* Ga3CuIr4 [#139], (1 0 0)-oriented surface, 4.2 Å film: HSE06 mean density of states in a window of roughly ±0.2 eV centred on EF 0.563 states/eV per atom
* AuFeLa3 [#12], (0 1 0)-oriented surface, 5.7 Å film: r2SCAN mean density of states in a window of roughly ±0.2 eV centred on EF 0.729 states/eV per atom, spin polarization near EF -11.66 %, largest on-site spin moment 0.837 μ_B
* Mo5WTa6 [#71], (0 0 1)-oriented surface, 20.3 Å film: r2SCAN+SOC mean density of states in a window of roughly ±0.2 eV centred on EF 0.716 states/eV per atom
* IrSc3O [#167], (10-10)-oriented surface, 7.0 Å film: SG4 mean density of states in a window of roughly ±0.2 eV centred on EF 0.794 states/eV per atom
* In5As2Sb3 [#12]: r2SCAN mean density of states in a window of roughly ±0.2 eV centred on EF 0.508 states/eV per atom
* ZrAgAl [P-6m2], (11-20) surface, 9.0 Å film: PBEsol mean density of states in a window of roughly ±0.2 eV centred on EF 0.920 states/eV per atom
* Bi2GaIn [#12], (1 1 0)-oriented surface, 4.3 Å film: r2SCAN mean density of states in a window of roughly ±0.2 eV centred on EF 0.258 states/eV per atom
* TaRh2 [Cmmm], (010) surface, 6.0 Å film: LDA mean density of states in a window of roughly ±0.2 eV centred on EF 0.639 states/eV per atom
* Mn2NbHf [#123], (1 1 0)-oriented surface, 4.3 Å film: HSE06 mean density of states in a window of roughly ±0.2 eV centred on EF 0.721 states/eV per atom, spin polarization near EF -18.22 %, largest on-site spin moment 3.401 μ_B
* MoPtNi2 [I-4m2], (100) surface, 5.4 Å film: HSE06 mean density of states in a window of roughly ±0.2 eV centred on EF 0.628 states/eV per atom
* IrZrBa [#129], (1 0 0)-oriented surface, 7.0 Å film: vdW-DF3-opt1 mean density of states in a window of roughly ±0.2 eV centred on EF 1.548 states/eV per atom
* Al2Ga2Co3 [#166]: LDA mean density of states in a window of roughly ±0.2 eV centred on EF 0.704 states/eV per atom